{"formula": "monoclinic NSe", "sg": "C2/c, monoclinic", "xc": "HSE06+D3(BJ)", "theoretical bandgap energy [eV]": 2.91}
{"formula": "LaIr5Al2", "sg": "I4/mmm", "xc": "SCAN", "density of electronic states g(E) within roughly 0.2 eV on either side of the Fermi level [states/eV per atom]": 0.490}
{"formula": "Ca2AsF", "sg": "Pmmn", "case": "on the lattice of Ca2PF", "xc": "optB86b-vdW", "theoretical bandgap energy [eV]": 0.92}
{"formula": "orthorhombic BaGe₆Ir₂Sr", "sg": "Amm2, orthorhombic", "xc": "r2SCAN+SOC", "density of electronic states g(E) within roughly 0.2 eV on either side of the Fermi level [states/eV per atom]": 0.358}